* m-ZrO2 (P21/c), -2% biaxial strain relative to the polar phase's (101) plane, lowest-energy orientation for this phase: r²SCAN (remark: not checked against measurements; the monoclinic phase is strongly distorted) mean static relative permittivity at constant strain 29.3, static permittivity normal to the film (at fixed strain, with its long axis at about 45° to the film's normal, its twofold axis in the film's plane and the normal within its acute angle) 24.5, average high-frequency dielectric constant ε∞ 4.84, lowest principal low-frequency permittivity at constant strain, electronic plus ionic 17.5, intermediate principal low-frequency dielectric constant at constant strain, ionic plus electronic 25.5, maximum principal value of the clamped static dielectric tensor (constant strain) 44.8
* surface of dried amorphous SiO2, with exposed Si atoms under strain and 1.4 free OH per square nanometre, surface Si atom (bonded to 3 O, and to F of the adsorbate; 1.5 Å below the adsorbate-free surface's top heavy atom) beside reacted HfF4 (split into F2Hf (on O) and 2 × F (on Si)), at a coverage of 0.69/nm²: r2SCAN ΔSCF on r2SCAN+rVV10 geometries (remark: its lab check passed, but had no case like this; one small patch, and a learned potential made the glass; the surface is metastable, as it has a lower form; other products may be lower) Si 2p3/2 XPS peak position on a binding-energy scale zeroed at the adsorbate-free surface's vacuum level and calibrated with one measured line 109.45 eV, binding energy offset of the silicon 2p3/2 photoemission peak from the substrate's own peak 0.64 eV, initial-state part of BE(Si 2p3/2) − BE(substrate Si 2p3/2) 0.39 eV, final-state (screening) contribution to the Si 2p3/2 binding energy shift from the substrate line 0.25 eV
* amorphous-phase Mo80P20, melt-and-quench method: GGA-PBEsol (remark: a learned potential made the glass) typical P–P nearest-neighbor distance 3.46 Å, typical nearest-neighbour distance from P to Mo 2.39 Å, typical Mo–Mo nearest-neighbor distance 2.58 Å
* replacement of H2O in [CdF2(H2O)4] by F⁻ to form [CdF3(H2O)3]⁻ in aqueous solution: PBE0-D3(BJ)/SMD//B3LYP-D4 with 12 explicit outer waters (remark: the same calculation in ωB97M-V/SMD missed its lab check; the method's mean absolute error on like measurements is 2.2 log units) log K for binding at 25 °C 1.9
* HfO2/SiO2 bilayer on (110) silicon, Si atom (bonded to 4 O at 1.59 to 1.63 Å; 2.4 Å into the amorphous SiO2 from the Si/SiO2 interface at the channel's upper face) in a stack: PBEsol ΔSCF on HSE06 geometries (remark: atoms' shifts narrowly missed their lab check; one small model of the interface; the frozen core made Si's shifts 12% too large in test molecules; includes this model's interface dipole) Si 2p core-electron binding energy shift (ΔCEBE), with the average inside the silicon set to zero 3.34 eV, Si 2p XPS shift (initial-state part, referenced to the average peak position inside the Si) 1.44 eV, core-hole screening contribution to the Si 2p shift with respect to the average line inside the elemental silicon 1.90 eV
* gas-phase reaction Ir(hfac)(CO)2 + H2 → IrH(CO)2 + Hhfac, hfac: hexafluoroacetylacetonato: transition-state theory on r2SCAN-D4//ωB97M-V (remark: not checked against measurements; the saddle lies below the separated products; oxidative addition wasn't searched) log10(k′/s⁻¹), with k′ the pseudo-first-order rate constant at 100 Pa co-reactant and 200 °C -9.9, log10(k′/s⁻¹), with k′ the pseudo-first-order rate constant at 100 Pa co-reactant and 300 °C -6.2, log10(k′/s⁻¹), with k′ the pseudo-first-order rate constant at 100 Pa co-reactant and 400 °C -3.6
* Ir(Me-amd)(CO)2 + NH3 → IrH(Me-amd)(NH2)(CO)2 (oxidative addition, gas phase), Me-amd: N,N'-dimethylacetamidinate: PBE0-D3(BJ)//ωB97X-D3(BJ) (remark: the same calculation in ωB97M-V missed its lab check on activation energies) Δ‡H at 298 K (singlet PES, referenced to separated reactants) 142.1 kJ/mol
* surface reaction Me-amd(ads) + H2O(ads) → HMe-amd(ads) + OH(ads) on Ru(10-15), HMe-amd: N,N'-dimethylacetamidine, Me-amd: N,N'-dimethylacetamidinate: RPBE//rev-vdW-DF2 (remark: no saddle, as the path falls straight to the products) ΔE_max of the proposed path vs. separately adsorbed reactants 0.51 eV
* orthorhombic CaIrIn4 (Pmma), r2SCAN-optimized geometry with lattice parameters b < c < a: HSE06 Sharvin conductance per unit area through the (111) plane 0.287 ×10¹⁵ S/m²
* H/Si(100)-(2×1) (1 ML, one H per dimer atom), Hf atom (in C9H24HfN3; bonded to 3 N, and to Si of the surface) of the adsorbed product of the step Si-H* + Hf(NEtMe)4 → Si-Hf(NEtMe)3* + HNEtMe, at a coverage of 0.85/nm²: r2SCAN+rVV10 (remark: the product may have lower forms) bond distance R(Hf–N) 2.00 Å, Hf–Si bond length to the surface 2.80 Å, height z (z = 0 at the top heavy atom of the adsorbate-free surface) 2.8 Å
* aqueous conversion of [In(C5H7NO4)(H2O)3]⁺ (distorted octahedral, singlet, ligand bound by 1 amine N and 2 carboxyl O) to [In(C5H8NO4)(OH)(H2O)3]⁺ (trigonal bipyramidal, singlet, ligand bound by 1 carboxyl O, protonated at amine N), balanced by liquid water; ligand, in any protonation state: L-glutamate: ωB97M-V/SMD//B3LYP-D4 with no outer waters (remark: not checked against measurements) standard free energy change ΔG° at 25 °C 24.9 kJ/mol
* isolated slab with 6 metal-atom layers built from bulk ferroelectric Pca21 HfO2 in the (001) orientation, polarized along c, with F⁻ and H⁺ adsorbed on the positive and negative surfaces respectively, each at a coverage of 1 per 26 Å²: r2SCAN+rVV10 (remark: not checked against measurements) cation Bader charge averaged over cation layer 1 (layer 1 at the positive polar face) 2.63 e, cation Bader charge averaged over cation layer 2 (layer 1 at the positive polar face) 2.66 e, cation Bader charge averaged over cation layer 3 (layer 1 at the positive polar face) 2.66 e, cation Bader charge averaged over cation layer 4 (layer 1 at the positive polar face) 2.66 e, cation Bader charge averaged over cation layer 5 (layer 1 at the positive polar face) 2.66 e, cation Bader charge averaged over cation layer 6 (layer 1 at the positive polar face) 2.62 e
* alpha-aluminum(III) oxide, Mg_Al center, charge 0, spin 1/2, about C1 symmetry, nucleus: O with 3 Al at 1.84 to 1.91 Å and 1 Mg at 2.10 Å, 2.68 Å from the atom with the most spin: DD-PBE0 on HSE06 geometries ¹⁷O A_iso -3.09 MHz, ¹⁷O dipolar hyperfine coupling T (A∥ = a_iso + 2T) -4.15 MHz, ¹⁷O quadrupole coupling constant 3.31 MHz, integrated spin magnetization in the atom's Voronoi volume 0.021 electrons
* WSe2 (2H, freestanding monolayer, 2% biaxial tension) with Nb in place of one W atom: dielectric-dependent range-separated hybrid r2SCAN (remark: depends on the cell's size; a charge is only barely stable; such values missed their lab check) charge-state transition level (+/0) referenced to the VBM 0.07 eV, charge-state transition level (+/0) under the CBM 2.21 eV, absolute (+1/0) transition level (vacuum level = 0) -5.77 eV
* the reaction CoH* → Co* + H* on Co(0001): harmonic transition-state theory on rev-vdW-DF2 (remark: this method missed its lab check on barriers; the saddle is mainly another motion than the bond's breaking) log₁₀ of the forward rate constant kf (s⁻¹) at 200 °C 12.5, log₁₀ of the forward rate constant kf (s⁻¹) at 300 °C 12.6, log₁₀ of the forward rate constant kf (s⁻¹) at 400 °C 12.6, log10 of the site-normalized backward rate constant in s⁻¹ at unit coverages, 300 °C 10.4
* rearranged form of hydroxylated hexagonal La2O3(0001), with OH, after adsorbing 1.7 HCl per nm², removal of one surface atom as H2O(g), 1.20 nm² cell: RPBE//r2SCAN+rVV10 (remark: not checked against measurements; a rebuilt layer, which a real surface needn't reach; an upper bound) energy of removal at the most favourable site found, using surface ligands where any are needed 0.91 eV
* O-site N dopant in amorphous InGaZnO (In/Ga/Zn = 10/1/1), parent site O, CN = 4: Zn (2.03 Å), In (2.13, 2.16, 2.37 Å): HISS (remark: a learned potential made the glass; not checked against measurements, and a related check on crystals missed; a single hole may be bound too weakly; one site in one model; includes a lasting rearrangement of the glass) effective electron correlation energy (U) -0.07 eV
* aqueous conversion of [SiO2F2]²⁻ (tetrahedral, singlet) to [SiF2(OH)4]²⁻ (octahedral, singlet), mass-balanced with liquid-phase water: r2SCAN-D4/SMD//B3LYP-D4 with no outer waters (remark: not checked against measurements) standard free energy change ΔG° at 25 °C 4.1 kJ/mol
* CH3CHCH* dissociation to CH3CCH* + H* on Si-terminated PtSi(011) (cell axes ordered b < a < c): optB88-vdW//rev-vdW-DF2 (remark: the same calculation in rev-vdW-DF2 missed its lab check) activation barrier relative to the adsorbed reactant 1.56 eV
* Al(C2H5)2 on the Al-terminated (100) surface of RuAl: RPBE//rev-vdW-DF2 (remark: the same calculation in rev-vdW-DF2 missed its lab check) formation energy relative to Al(s), CH4(g) and H2(g) 3.41 eV
* a-GaZnO (Ga:Zn = 1:5), O atom (neighbours Ga at 1.85 Å (which has 3 O), Ga at 1.93 Å (5 O), Zn at 2.10 Å (4 O), Zn at 2.20 Å (4 O); 2.34 Å from the defect) at an O vacancy holding one H (charge 0; as H on metal; the missing O was bonded to 1 Ga and 3 Zn; nearest metals Ga at 1.7 Å, Zn at 2.1 Å, Zn at 2.1 Å, Zn at 2.5 Å and Ga at 3.2 Å): LAK on r2SCAN geometries (remark: a learned potential made the glass; this form is never the stable one in HSE06) integrated s spin density within the atom's PAW sphere 0.007 electrons, on-site p spin magnetisation within the PAW radius 0.069 electrons
* O on Se's site in free-standing monolayer GaSe: rev-vdW-DF2 most stable charge state for EF at midgap 0.00 e
* the gas-phase dissociation SiMe3(NHSiMe3) → SiMe3 + NHSiMe3: B2GP-PLYP-D3(BJ)//ωB97X-D3(BJ) (remark: not checked against measurements) bond strength (BDE, 0 K) 4.96 eV
* zinc blende Al0.75Sc0.25N with La on 4.17% of the cation sites, stress-free, one quasi-random Al34Sc12La2N48 cell: r2SCAN+rVV10 ECN(N) 3.7, average bond length of N 1.944 Å